Computed values

We ran PET-OMAD-S (machine-learned potential) on Sr$_{6}$Zn$_{5}$Al (space group Cmmm) and found that its bulk modulus is 29 GPa.
When Y$_{4}$ScSb$_{5}$ (space group I4/m) is calculated with DFT (PBEsol), the bulk modulus is 67 GPa.